Computed values

r2SCAN+D4 gives Hg9Al2Ge4F24 in P-1 a formation enthalpy of -2.3 eV/atom. r2SCAN meta-GGA predicts that magnesium nitride in #12 has a formation enthalpy of -0.8 eV/atom. Experimentally, Mg3N2 (cubic, Ia-3) has a formation enthalpy of -461.5 kJ/mol (298 K). r2SCAN+rVV10 gives WSbI in P63mc a formation enthalpy of 0.4 eV/atom. r2SCAN meta-GGA gives Li3CaLaAu2Te2 in P4/nmm a formation enthalpy of -1.0 eV/atom.